CrAsS4, sheet, +0.75% biaxial strain in its plane
functional: r²SCAN
remark: not the ground state
E_vac − E_CBM: 5.53 eV

ZrSe2, two-dimensional structure
functional: HSEsol
E_vac − E_CBM: 5.03 eV

CdI2, two-dimensional structure, biaxial in-plane strain ε = +2.25%
functional: SCAN
E_vac − E_CBM: 3.87 eV

InGaSeTe, two-dimensional structure, biaxial in-plane strain ε = -1.2%
functional: LDA
remark: doubtful
E_vac − E_CBM: 4.66 eV

BiSbSTe2, two-dimensional structure, biaxial in-plane strain ε = -0.5%
functional: HSE06
E_vac − E_CBM: 4.26 eV

Sn3S2Se4, two-dimensional structure, biaxial in-plane strain ε = +1.6%
functional: PBEsol
remark: doubtful
E_vac − E_CBM: 5.22 eV

MoSSe, two-dimensional structure
functional: HSE06@PBE
E_vac − E_CBM: 3.73 eV

GaS, two-dimensional structure, biaxial in-plane strain ε = +3%
functional: PBE0@PBE
E_vac − E_CBM: 3.72 eV

Pb2SSe, two-dimensional structure, biaxial in-plane strain ε = +1%
functional: r²SCAN
remark: doubtful
E_vac − E_CBM: 2.78 eV

Al2SeS, two-dimensional structure
functional: r2SCAN+D4
E_vac − E_CBM: 3.91 eV

HfTe2I2, two-dimensional structure
functional: HSE06
E_vac − E_CBM: 3.92 eV

HfZrS2Se2, sheet, +2% biaxial strain in its plane
functional: PBE
E_vac − E_CBM: 5.18 eV

InSbTe3, two-dimensional structure, biaxial in-plane strain ε = +0.75%
functional: PBE
remark: doubtful
E_vac − E_CBM: 4.58 eV

CdF2, two-dimensional structure, biaxial in-plane strain ε = +3%
functional: LDA
E_vac − E_CBM: 4.99 eV

InGaTe2, two-dimensional structure
functional: LAK
remark: doubtful
E_vac − E_CBM: 3.54 eV

GaSBr, two-dimensional structure
functional: PBEsol
E_vac − E_CBM: 4.85 eV

Bi3SbTe6, two-dimensional structure, biaxial in-plane strain ε = +1.2%
functional: r²SCAN
E_vac − E_CBM: 4.41 eV

ZrS2, two-dimensional structure
functional: r²SCAN
E_vac − E_CBM: 5.23 eV

BiCl3, two-dimensional structure
functional: HSE06@PBE
E_vac − E_CBM: 3.99 eV

GeBiSbTe4, two-dimensional structure
functional: LDA
remark: doubtful
E_vac − E_CBM: 5.21 eV

BiSbTe3, sheet
functional: WC
E_vac − E_CBM: 4.51 eV

Pt4Tl2Bi3I3, two-dimensional structure
functional: RPBE
remark: doubtful
E_vac − E_CBM: 3.31 eV

W2Mo2Se3STe4, two-dimensional structure, biaxial in-plane strain ε = +0.5%
functional: PBE
remark: doubtful
E_vac − E_CBM: 4.26 eV

GeSe, sheet
functional: PW91
E_vac − E_CBM: 3.46 eV